Computed values

Compound & Space group & System & Functional & Remark & Result \\
\hline
the reaction HCOOH* → HCOO* + H* on Rh(111) precovered with 6.0 CO per nm² & - & 1.01 nm² cell & harmonic transition-state theory on rev-vdW-DF2 & this method missed its lab check on clean surfaces' barriers; any barrier to entering the layer is left out & log₁₀ of the reaction probability per gas-surface collision at 300 °C, without blocking by the layer -0.1 \\
the gas-phase ion-pair formation e⁻ + tBuCOOH → (CH3)3CCO⁺ + OH⁻ + e⁻ & - & parent molecule: pivalic acid & ωB97M-V//ωB97X-D3(BJ) & not checked against measurements & 0 K thermochemical threshold energy 9.33 eV \\
addition MoOCl$_3$(g) + BH$_3$(g) → MoH(BH$_2$O)Cl$_3$(g) & - & - & r2SCAN-D4//ωB97X-D3(BJ) & not checked against measurements; part of the path wasn't followed, so the barrier may be higher & transition-state enthalpy at 298 K (relative to the separated reactants, doublet path, step 2 of 2) -24.2 kJ/mol \\
Si-I & - & (C$_{\mathrm{i}}$–B$_{\mathrm{Si}}$) defect complex, most stable geometry for each charge state & r2SCAN & - & relaxation volume of the defect with charge 0 -2.1 Å3; min. slope of formation energy vs. (001) biaxial tensile strain across orientational variants of the defect, charge 0 -58 meV/%; (dE_f/dε_∥)_max over orientations, (001) biaxial strain, tension positive, q = 0 165 meV/%; lowest slope of formation energy vs. tensile strain among defect orientations, uniaxial stress along [110], charge 0 -27 meV/%; rate of change of the formation energy with uniaxial-stress tensile strain along [110], q = 0, highest value over orientations 102 meV/% \\
pristine AlN (10$\bar{1}$0) facet & - & F atom (in F4W; bonded to W, and to Al of the surface; one of 2 alike) of reacted WF6 (split into F4W (on Al and N) and 2 × F (on Al)), coverage 1.08 × 10¹⁴ cm⁻² & PBEsol ΔSCF on r2SCAN+rVV10 geometries & its lab check passed, but had no case like this; other products may be lower & F 1s core-electron binding energy (CEBE) from the adsorbate-free substrate's vacuum level on a scale anchored to one measured line 690.62 eV \\
gaseous Ir(EtCp)(cod)⁻ & - & doublet, anion of: (1,5-cyclooctadiene)(ethylcyclopentadienyl)iridium & ωB97X-D3(BJ) & the ion is at best metastable & Hirshfeld charge on Ir 0.18 e; Hirshfeld charge of the ethylcyclopentadienyl group -0.55 e; Hirshfeld charge on the 1,5-cyclooctadiene ligand -0.63 e; Hirshfeld atomic spin population of iridium 0.57; Hirshfeld spin population on the ethylcyclopentadienyl ligand 0.26; Hirshfeld spin population on the 1,5-cyclooctadiene ligand 0.17 \\
slab model of the tetragonal HfO$_2$ (101) surface (P42/nmc, free-standing, 6 cation layers) & - & Miller indices referred to a 3.6 × 3.6 × 5.2 Å cell, clean surfaces, 2 Y substituting for Hf and 1 O vacancy per 45 Å² cell, dopants in the central layers & one-shot HSE06 on r2SCAN+rVV10 orbitals and geometries & not checked against measurements; the doped film is only metastable & energy to dissolve bixbyite Y$_2$O$_3$ in the host and precipitate monoclinic HfO$_2$ -0.229 eV per Y \\
non-crystalline In–Ga–Zn oxide with [In]:[Ga]:[Zn] = 2:1:1 & - & In atom (neighbours O at 2.10, 2.15, 2.19, 2.38 and 2.56 Å; H at 1.90 Å; nearest metal In at 3.02 Å; 1.9 Å from the defect) at interstitial H (charge -1; as H on metal; nearest metals In at 1.9 Å, In at 2.0 Å, Ga at 3.2 Å, Ga at 3.3 Å and In at 3.3 Å) & HSE06 on r2SCAN geometries & such values missed their lab check, which had only other elements; a learned potential made the glass; usually not the lowest form at this charge & QCC C_Q for In-115 -256 MHz; asymmetry η$_Q$ of the quadrupole coupling tensor 0.49 \\
amorphous ternary oxide containing indium and zinc in a mole ratio of 5 to 1 & - & O atom (bonded to 4 In at 2.07 to 2.28 Å), melt-quench model no. 2, without defects & r2SCAN with semicore states & such values missed their lab check; a learned potential made the glass & NQCC C_Q for ¹⁷O 3.86 MHz \\
gas-phase electron-impact dissociative ionization Mo(NH$_2$) + e⁻ → NH$_2$⁺ + Mo + 2e⁻ & - & - & CCSD(T)//ωB97X-D3(BJ) & not checked against measurements; a structure keeps a stray imaginary mode & 0 K thermochemical threshold energy 13.82 eV \\
amorphous ternary oxide containing indium and zinc in a mole ratio of 1 to 3 & - & O atom (bonded to 1 In and 3 Zn; 1.77 Å from the defect) at interstitial H (charge -1; as a hydroxyl; nearest metals Zn at 2.2 Å, Zn at 2.3 Å, In at 2.5 Å, In at 2.6 Å and In at 2.6 Å) & HSE06 on r2SCAN geometries & such values missed their lab check; a learned potential made the glass; it may ionize in a larger cell; metals trap two of the electrons, and in HSE06 such forms are almost never as stable as charge +1; includes a lasting rearrangement of the glass & NQCC C_Q for ¹⁷O -2.60 MHz \\
alpha-quartz GeO2 & P3121 & interstitial B, in the lowest form on its migration path & r2SCAN & not checked against measurements & relaxation volume for q = +1, E$_F$ at the VBM 13.2 Å3; defect relaxation volume in charge state +1 at E$_F$ = E$_{CBM}$ 19.9 Å3 \\
3C-SiC (F-43m) with Sn on 6.25% of the C sites (3.0×10²¹ cm⁻³) & - & periodic array of neutral dopants, at the undoped r2SCAN lattice, no spin-orbit coupling & HSE06 on r2SCAN geometries & not checked against measurements; the valence band edge is ill-defined & calculated ⟨E⟩ − E$_v$ of the impurity band in the bandgap 0.72 eV; calculated energy of the in-gap impurity band bottom with respect to the valence band edge 0.35 eV; calculated upper edge of the in-gap impurity band relative to the VBM 1.26 eV; occupied fraction of the impurity-derived gap states 100 %; Sn-projected weight of the in-gap impurity band 34 %; degree of localisation of the in-gap impurity band on the atoms neighbouring Sn 21 % \\
low-density non-crystalline InGaZnO$_4$ (mass density 5.24 g/cm³) & - & O atom (bonded to 2 In and 1 Ga at 1.91 to 2.11 Å), melt-quench model no. 7, without defects & r2SCAN & such values missed their lab check; a learned potential made the glass & NQCC C_Q for ¹⁷O 5.73 MHz; asymmetry η$_Q$ of the quadrupole coupling tensor 0.58 \\
reaction Ir(MeCp)(chd)* → Ir(cyclo[C(CH2)CHCHCHCH])(chd)* + H* on Ir(111) precovered with 3.7 NH per nm² & - & 1.61 nm² cell, chd: 1,3-cyclohexadiene & harmonic transition-state theory on optB88-vdW//rev-vdW-DF2 & the same calculation in rev-vdW-DF2 missed its lab check on clean surfaces' barriers; the search may have missed a lower arrangement of the layer; may be too fast, as any rise to the separated fragments isn't counted & log10 of the forward rate coefficient in s⁻¹ at 200 °C 0.4; log10 of the forward rate coefficient in s⁻¹ at 300 °C 2.5; log10 of the forward rate coefficient in s⁻¹ at 400 °C 4.1 \\
amorphous HfO2 with 6.7 OH per nm² & - & 3-hexyne adsorbed, 1.19 nm² cell, gas at 10 Pa & transition-state theory on HSE06-D3(BJ)//r2SCAN+rVV10 & not checked against measurements; one patch of a glass that a learned potential made & log10(θ) at adsorption-desorption equilibrium for the intact molecule, 250 °C, reactions ignored -3.5 \\
amorphous In-Ga-Zn oxide (In:Ga:Zn = 1:2:1) & - & Ga atom (bonded to 4 O; 3.28 Å from the defect) at an O vacancy holding one H (charge -1; as H on metal; the missing O was bonded to 1 In, 2 Ga and 1 Zn; nearest metals Ga at 1.6 Å, In at 1.8 Å, Ga at 2.1 Å, Zn at 2.6 Å and Zn at 3.6 Å) & HSE06 on r2SCAN geometries & such values missed their lab check; a learned potential made the glass; metals trap two of the electrons, and in HSE06 such forms are almost never as stable as charge +1 & ⁷¹Ga quadrupolar coupling constant C_Q -10.3 MHz \\
the reaction CH3I* → CH3* + I* on Si-terminated PtSi(011) (axes b < a < c) & - & - & RPBE//rev-vdW-DF2 & not checked against measurements & reaction energy with each species adsorbed separately -2.31 eV \\
Sc_Al–V_N pair at the 180° (10$\bar{1}$0) DW in wurtzite-phase AlN & - & zigzag inversion domain wall IDB*, charge +1, defect on sites (0.333, 0.667, 0) and (-0.333, 0.333, 0) of the non-polar prototype cell, one defect in every 93 Å² of wall plane, wall held planar throughout its motion & HSE06 on r2SCAN+rVV10 geometries & not checked against measurements & clean-wall barrier for an equal wall area 3.071 eV \\
zinc blende Al$_{0.83}$Sc$_{0.17}$N doped with 8.33% Gd on the cation sites & - & fully relaxed Al$_{36}$Sc$_8$Gd$_4$N$_{48}$ supercell, one special quasi-random structure & r2SCAN & not checked against measurements & energy relative to the wurtzite phase 83.4 meV per formula unit \\
two-atom system of uncharged B and Sr in free space & - & for the lowest state found, signed by the polarity of the strontium end & scalar-relativistic r2SCAN & - & dipole moment with the atoms 1.5 Å apart 7.03 D; dipole moment with the atoms 1.6 Å apart 7.23 D; dipole moment with the atoms 1.8 Å apart 3.20 D; dipole moment with the atoms 2 Å apart 3.90 D; dipole moment with the atoms 2.2 Å apart 4.72 D \\
gaseous Si(NsBu2) & - & name: (di-sec-butylamido)silicon & ωB97M-V//ωB97X-D3(BJ) & - & contribution of silicon 3p atomic orbitals to the molecular orbital that loses an electron on vertical ionization 92 %; RMS radius of the orbital vacated by vertical ionization 1.8 angstrom \\
CHOH(ads) → HCO(ads) + H(ads) on hexagonal MoSi$_2$(10$\bar{1}$1) (Si termination) & - & - & rev-vdW-DF2 & - & breaking O-H bond distance at the TS 1.24 angstrom; imaginary frequency of the transition state (magnitude, rigid slab) 1223 cm-1; net atomic Bader charges summed over the adsorbate in the transition state -1.65 e; zero-point energy correction to the forward activation energy -0.17 eV \\
hydrogenated amorphous silicon (a-Si:H) containing 10% hydrogen (H$_{12}$Si$_{108}$ supercell) & - & one NH3 molecule & r2SCAN+rVV10 & not checked against measurements; a learned potential made the glass; for the intact gas, which may also react with the glass; in some cells the gas only turns or shifts at the saddle, or the barrier is only a lower bound for its path, or a lower path may be missing, or the top is approximate, as no saddle converged, or what the saddle joins is unconfirmed, or another electronic state may be lower, or counted from a lower form of the glass & median E$_a$ for diffusion (highest transition state on the easiest route through the glass vs. the most stable site, n = 5 cells) 3.86 eV; ZPE-corrected E$_a$ for diffusion (energy maximum on the lowest-barrier route through the amorphous solid, relative to the deepest site, median of 5 cells) 3.83 eV \\